Simulation summary

Ba2F2Fe2OS2 (I4/mmm, #139) was studied in r2SCAN+SOC, where its average DOS within approximately ±0.2 eV of the Fermi level equals 0.259 states/eV per atom, its highest spin moment of any atom equals 3.557 μB and its magnitude of the largest atomic orbital magnetic moment equals 0.044 μB.
AsBi2PY4 (P2/m, #10) was studied in r²SCAN, where its average DOS within approximately ±0.2 eV of the Fermi level equals 0.141 states/eV per atom.
CaIn2La4N2Sr (I4/mmm, #139) was studied in OFR2, where its average DOS within approximately ±0.2 eV of the Fermi level equals 0.490 states/eV per atom.
TiNbMoIr (F-43m) was studied in HSE, where its average DOS within approximately ±0.2 eV of the Fermi level equals 0.213 states/eV per atom, its Fermi velocity averaged over the Fermi surface equals 4.088 10⁵ m/s, its polycrystalline shear modulus in the Voigt-Reuss-Hill approximation equals 120.8 GPa, its Hill-averaged Young's modulus equals 312.2 GPa, its C11 equals 478.6 GPa and its C12 equals 135.7 GPa.
AuCu (P-6m2) was studied in LDA, where its average DOS within approximately ±0.2 eV of the Fermi level equals 0.293 states/eV per atom and its Fermi velocity averaged over the Fermi surface equals 11.27 10⁵ m/s.
Within WC, Al2CoCu (P4/mmm, #123) is found to have an average DOS within approximately ±0.2 eV of the Fermi level of 0.525 states/eV per atom and a Fermi velocity averaged over the Fermi surface of 4.750 10⁵ m/s.
SSc2 (P-3m1, #164) (keeping the Sc2Se lattice) was studied in LDA, where its average DOS within approximately ±0.2 eV of the Fermi level equals 1.194 states/eV per atom and its Fermi velocity averaged over the Fermi surface equals 2.015 10⁵ m/s.
HfSnTiZr (P4mm, #99) was studied in SOGGA, where its average DOS within approximately ±0.2 eV of the Fermi level equals 1.318 states/eV per atom and its Fermi velocity averaged over the Fermi surface equals 2.389 10⁵ m/s.
Within GAM, NiSi (I41/amd) is found to have an average DOS within approximately ±0.2 eV of the Fermi level of 0.480 states/eV per atom and a Fermi velocity averaged over the Fermi surface of 4.397 10⁵ m/s.
SiTiW (P4/nmm, #129) was studied in GGA-PBEsol, where its average DOS within approximately ±0.2 eV of the Fermi level equals 0.677 states/eV per atom.
CGe4Si5 (R3m, #160) was studied in LDA, where its average DOS within approximately ±0.2 eV of the Fermi level equals 0.076 states/eV per atom.
Hf3ScZr2 (P-62m, #189) was studied in MS-B86bl, where its average DOS within approximately ±0.2 eV of the Fermi level equals 0.679 states/eV per atom.
Within rev-vdW-DF2, Ge2Si4Ta3 (C222, #21) is found to have an average DOS within approximately ±0.2 eV of the Fermi level of 0.358 states/eV per atom.
InNi3 (P6_3/mmc, #194) (ε_[1-100] = -1.6%, uniaxial) was studied in LDA, where its average DOS within approximately ±0.2 eV of the Fermi level equals 1.143 states/eV per atom, its spin polarisation near the Fermi level equals -39.71 % and its highest spin moment of any atom equals 0.173 μB.
Ag2BaIn2Mg (P-3m1, #164) was studied in HSE, where its average DOS within approximately ±0.2 eV of the Fermi level equals 0.476 states/eV per atom.
Within PBEsol+SOC, VW (Pm-3m, #221) is found to have an average DOS within approximately ±0.2 eV of the Fermi level of 0.785 states/eV per atom and a Fermi velocity averaged over the Fermi surface of 5.789 10⁵ m/s.
Within BLYP, LuAu4In (Cmmm) is found to have an average DOS within approximately ±0.2 eV of the Fermi level of 0.339 states/eV per atom.
CSn7 (Pmm2, #25) was studied in r²SCAN, where its average DOS within approximately ±0.2 eV of the Fermi level equals 0.148 states/eV per atom.
Within AM05, F6NaRh (R-3, #148) ((0001)-plane biaxial strain: -2.4%) is found to have an average DOS within approximately ±0.2 eV of the Fermi level of 0.880 states/eV per atom, a spin polarisation near the Fermi level of -99.95 % and a highest spin moment of any atom of 1.115 μB.
CGa2Re2Y (P4/mmm, #123) (keeping the YMn2Ga2C lattice) was studied in SCAN+rVV10, where its average DOS within approximately ±0.2 eV of the Fermi level equals 0.413 states/eV per atom.
Within GGA-PBEsol, Au2Pt (C2/m, #12) (ε_[100] = -2.4%, uniaxial) is found to have an average DOS within approximately ±0.2 eV of the Fermi level of 0.569 states/eV per atom and a stress along the uniaxial loading direction (positive for tension) of -0.925 GPa.
NbW3 (Immm) (at 6 GPa) was studied in optB86b-vdW, where its average DOS within approximately ±0.2 eV of the Fermi level equals 0.390 states/eV per atom and its Fermi velocity averaged over the Fermi surface equals 7.922 10⁵ m/s.
Within optB88-vdW, B2FeNi3 (Fmm2, #42) (remark: not the ground state) is found to have an average DOS within approximately ±0.2 eV of the Fermi level of 0.791 states/eV per atom, a spin polarisation near the Fermi level of -28.67 % and a highest spin moment of any atom of 1.946 μB.
Within HSE, C2Ge3Sn (Cm, #8) is found to have an average DOS within approximately ±0.2 eV of the Fermi level of 0.262 states/eV per atom.